DFT results

According to r²SCAN+rVV10, In3GaSb4 [P-43m] has a calculated E_gap of 0.1 eV.